Crystal & Symmetry & Functional & Largest long-lived d-shell local moment in the paramagnetic state [μB] & max. instantaneous d moment [μB] \\
\hline
Mn3Al9Si & P63/mmc & PBEsol+DMFT & 0.866 & 2.069 \\